{"compound": "amorphous InGaZnO4 of low density (5.53 g/cm³)", "system": "O atom (bonded to 1 In, 1 Ga and 1 Zn; 3.16 Å from the defect) at interstitial H (charge -1; as H on metal; nearest metals Zn at 1.7 Å, In at 1.9 Å, Ga at 3.1 Å, Ga at 3.4 Å and Zn at 3.4 Å)", "method": "r²SCAN", "remark": "not checked against measurements; a learned potential made the glass; usually not the lowest form at this charge; without the cell's charged background, about 0.2 eV higher per unit of positive charge; with the core hole its sign may differ", "O 1s XPS binding energy shift (initial-state approximation) referenced to the mean of all O sites in the defect-free film [eV]": -0.14, "initial-state ΔBE(O 1s) vs. the same atom without the defect [eV]": -0.06}
{"compound": "amorphous indium gallium zinc oxide with an atomic ratio of In:Ga:Zn = 2:1:1", "system": "O atom (bonded to 2 In and 2 Zn; 2.44 Å from the defect) at an O vacancy (charge +2; the missing O was bonded to 2 In, 1 Ga and 1 Zn; nearest metals Zn at 2.2 Å, Ga at 2.4 Å, In at 2.4 Å, In at 2.6 Å and Zn at 3.5 Å)", "method": "r²SCAN", "remark": "not checked against measurements; a learned potential made the glass; without the cell's charged background, about 0.2 eV higher per unit of positive charge; with the core hole its sign may differ", "O 1s XPS binding energy shift (initial-state approximation) referenced to the mean of all O sites in the defect-free film [eV]": 0.45, "initial-state ΔBE(O 1s) vs. the same atom without the defect [eV]": 0.59}
{"compound": "amorphous InGaO_x (In/Ga = 1/1)", "system": "O atom (bonded to 1 In and 2 Ga; 2.75 Å from the defect) at interstitial H (charge -1; as H on metal; nearest metals Ga at 1.7 Å, Ga at 2.2 Å, In at 2.3 Å, In at 2.9 Å and Ga at 3.1 Å)", "method": "r²SCAN", "remark": "not checked against measurements; a learned potential made the glass; usually not the lowest form at this charge; includes a lasting rearrangement of the glass; without the cell's charged background, about 0.2 eV higher per unit of positive charge; with the core hole its sign may differ", "O 1s XPS binding energy shift (initial-state approximation) referenced to the mean of all O sites in the defect-free film [eV]": -0.01, "initial-state ΔBE(O 1s) vs. the same atom without the defect [eV]": -0.09}
{"compound": "amorphous GaZnO_x (Ga/Zn = 2/1)", "system": "O atom (bonded to 2 Ga and 1 Zn; 3.41 Å from the defect) at an O vacancy (charge +2; the missing O was bonded to 3 Ga; nearest metals Ga at 2.2 Å, Ga at 2.2 Å, Ga at 2.8 Å, Ga at 3.3 Å and Zn at 3.4 Å)", "method": "r²SCAN", "remark": "not checked against measurements; a learned potential made the glass; includes a lasting rearrangement of the glass; without the cell's charged background, about 0.2 eV higher per unit of positive charge; with the core hole its sign may differ", "O 1s XPS binding energy shift (initial-state approximation) referenced to the mean of all O sites in the defect-free film [eV]": 0.26, "initial-state ΔBE(O 1s) vs. the same atom without the defect [eV]": 0.26}
{"compound": "amorphous indium gallium zinc oxide with an atomic ratio of In:Ga:Zn = 1:1:2", "system": "O atom (bonded to 4 Zn; 2.52 Å from the defect) at an O vacancy (charge +2; the missing O was bonded to 1 In, 1 Ga and 2 Zn; nearest metals Zn at 1.7 Å, In at 2.3 Å, Ga at 2.5 Å, Zn at 3.1 Å and Zn at 3.3 Å)", "method": "r²SCAN", "remark": "not checked against measurements; a learned potential made the glass; includes a lasting rearrangement of the glass; without the cell's charged background, about 0.2 eV higher per unit of positive charge; with the core hole its sign may differ", "O 1s XPS binding energy shift (initial-state approximation) referenced to the mean of all O sites in the defect-free film [eV]": 0.67, "initial-state ΔBE(O 1s) vs. the same atom without the defect [eV]": 0.41}
{"compound": "amorphous In-Zn oxide (In:Zn = 1:5)", "system": "O atom (bonded to 4 Zn; 2.57 Å from the defect) at an O vacancy holding one H (charge +1; as H on metal; the missing O was bonded to 4 Zn; nearest metals Zn at 1.8 Å, Zn at 1.8 Å, Zn at 2.4 Å, Zn at 2.9 Å and Zn at 3.1 Å)", "method": "r²SCAN", "remark": "not checked against measurements; a learned potential made the glass; without the cell's charged background, about 0.2 eV higher per unit of positive charge; with the core hole its sign may differ", "O 1s XPS binding energy shift (initial-state approximation) referenced to the mean of all O sites in the defect-free film [eV]": 0.27, "initial-state ΔBE(O 1s) vs. the same atom without the defect [eV]": 0.20}
{"compound": "glassy Ga₂O₃", "system": "O atom (bonded to 3 Ga; 3.77 Å from the defect) (the lower in shift of 2 such) at interstitial H (charge +1; as a hydroxyl; nearest metals Ga at 2.5 Å, Ga at 2.7 Å, Ga at 2.8 Å, Ga at 2.8 Å and Ga at 2.8 Å)", "method": "r²SCAN", "remark": "not checked against measurements; a learned potential made the glass; without the cell's charged background, about 0.2 eV higher per unit of positive charge; with the core hole its sign may differ", "O 1s XPS binding energy shift (initial-state approximation) referenced to the mean of all O sites in the defect-free film [eV]": -0.01, "initial-state ΔBE(O 1s) vs. the same atom without the defect [eV]": 0.33}
{"compound": "amorphous indium gallium zinc oxide with an atomic ratio of In:Ga:Zn = 1:3:2", "system": "O atom (bonded to 1 In, 1 Ga and 1 Zn; 3.89 Å from the defect) at an O vacancy (charge +2; the missing O was bonded to 2 In, 1 Ga and 1 Zn; nearest metals In at 2.1 Å, Ga at 2.2 Å, Zn at 2.5 Å, Zn at 3.6 Å and In at 3.6 Å)", "method": "r²SCAN", "remark": "not checked against measurements; a learned potential made the glass; without the cell's charged background, about 0.2 eV higher per unit of positive charge; with the core hole its sign may differ", "O 1s XPS binding energy shift (initial-state approximation) referenced to the mean of all O sites in the defect-free film [eV]": -0.23, "initial-state ΔBE(O 1s) vs. the same atom without the defect [eV]": -0.10}
{"compound": "amorphous Ga-Zn oxide (Ga:Zn = 5:1)", "system": "O atom (bonded to 2 Ga and 1 Zn; 2.65 Å from the defect) at an O vacancy holding two H (charge 0; as two H on metals; the missing O was bonded to 3 Ga; nearest metals Ga at 1.6 Å, Ga at 2.0 Å, Ga at 2.1 Å, Ga at 3.5 Å and Ga at 3.5 Å)", "method": "r²SCAN", "remark": "not checked against measurements; a learned potential made the glass; with the core hole its sign may differ", "O 1s XPS binding energy shift (initial-state approximation) referenced to the mean of all O sites in the defect-free film [eV]": 0.35, "initial-state ΔBE(O 1s) vs. the same atom without the defect [eV]": 0.00}
{"compound": "amorphous In-Ga-Zn oxide (In:Ga:Zn = 1:3:6)", "system": "O atom (bonded to 1 In, 1 Ga and 1 Zn; 2.82 Å from the defect) at an O vacancy holding one H (charge -1; as H on metal; the missing O was bonded to 1 In, 1 Ga and 1 Zn; nearest metals Ga at 2.1 Å, Zn at 2.3 Å, Zn at 3.1 Å, In at 3.4 Å and Zn at 3.5 Å)", "method": "r²SCAN", "remark": "not checked against measurements; a learned potential made the glass; it may ionize in a larger cell; metals trap two of the electrons, and in HSE06 such forms are almost never as stable as charge +1; without the cell's charged background, about 0.2 eV higher per unit of positive charge; with the core hole its sign may differ", "O 1s XPS binding energy shift (initial-state approximation) referenced to the mean of all O sites in the defect-free film [eV]": -0.67, "initial-state ΔBE(O 1s) vs. the same atom without the defect [eV]": -0.15}
{"compound": "amorphous indium gallium zinc oxide with an atomic ratio of In:Ga:Zn = 2:1:2", "system": "O atom (neighbours Zn at 1.97 Å (which has 4 O), In at 2.11 Å (6 O), In at 2.22 Å (5 O), In at 2.34 Å (6 O); 2.72 Å from the defect) at an O vacancy holding one H (charge +1; as H on metal; the missing O was bonded to 2 In and 2 Zn; nearest metals Zn at 1.8 Å, Zn at 1.9 Å, In at 2.2 Å, In at 2.6 Å and Ga at 3.4 Å)", "method": "r²SCAN", "remark": "not checked against measurements; a learned potential made the glass; without the cell's charged background, about 0.2 eV higher per unit of positive charge; with the core hole its sign may differ", "O 1s XPS binding energy shift (initial-state approximation) referenced to the mean of all O sites in the defect-free film [eV]": 0.54, "initial-state ΔBE(O 1s) vs. the same atom without the defect [eV]": 0.34}
{"compound": "amorphous indium gallium zinc oxide with an atomic ratio of In:Ga:Zn = 3:1:1", "system": "O atom (bonded to 3 In and 1 Zn; 2.85 Å from the defect) at an O vacancy holding one H (charge +1; as H on metal; the missing O was bonded to 2 In and 1 Zn; nearest metals In at 1.9 Å, In at 2.2 Å, Zn at 3.0 Å, Ga at 3.2 Å and In at 3.7 Å)", "method": "r²SCAN", "remark": "not checked against measurements; a learned potential made the glass; includes a lasting rearrangement of the glass; without the cell's charged background, about 0.2 eV higher per unit of positive charge; with the core hole its sign may differ", "O 1s XPS binding energy shift (initial-state approximation) referenced to the mean of all O sites in the defect-free film [eV]": -0.16, "initial-state ΔBE(O 1s) vs. the same atom without the defect [eV]": 0.04}